Computed values

| crystal | space group | method | electron effective mass [electron masses] |
|---|---|---|---|
| ordered RbK0.5Na0.5PtC2 | Cm | PBEsol | 0.23 |